formula, symmetry, system, method, metastable (-1/0) thermodynamic transition level above the valence band edge [eV], metastable (-1/0) thermodynamic transition level below the conduction band edge [eV], metastable (-2/-1) thermodynamic transition level above the valence band edge [eV], metastable (-2/-1) thermodynamic transition level below the conduction band edge [eV]
monoclinic HfO2, P21/c, F on O's site next to Nb on Hf's site, DFT-HSE06, 5.63, 0.06, 5.61, 0.08